Q: What does r2SCAN give for TiSnO4 (P2/c)?
A: The density is 5.79 g/cm^3 and the cohesive energy per atom is 5.80 eV atom⁻¹.

Task: estimate the PBEsol result for LiCa2Ag2 (Immm).
Answer: density 4.19 g/cm^3 and DOS(E_F) 0.51 per eV per atom